## an O vacancy with added N near the interface of amorphous ZrO2 on amorphous SiO2, 0.3 Å into the amorphous ZrO2 from interface 1
HISS results
remark: one site in one model; a lower structure may be missing; not checked against measurements
energy released on binding a free N atom, with the Fermi level at mid-gap of amorphous ZrO2: 3.66 eV

## oxygen vacancy with incorporated nitrogen near the interface between amorphous HfO2 and the amorphous SiO2 beneath it, 1.2 Å into the amorphous HfO2 from interface 1
HISS results
remark: one site in one model; a nearby site is lower; a lower state of another sort isn't counted; a lower structure may be missing; not checked against measurements
energy released on binding a free N atom, with the Fermi level at mid-gap of amorphous HfO2: 4.09 eV